Calculated properties

Task: estimate the DFT-r2SCAN result for Sr2BiNbO6 (space group Pn-3).
Answer: mean Bader basin volume V_Bader of Sr 17.3 Å^3, mean Bader basin volume V_Bader of Bi 16.9 Å^3, mean Bader basin volume V_Bader of Nb 8.9 Å^3 and mean Bader basin volume V_Bader of O 14.8 Å^3

Q: What does DFT-r2SCAN give for CePt2Si2 (space group P4/nmm, No. 129)?
A: The mean Bader basin volume V_Bader of Ce is 19.2 Å^3, the mean Bader basin volume V_Bader of Pt is 23.0 Å^3 and the mean Bader basin volume V_Bader of Si is 12.0 Å^3.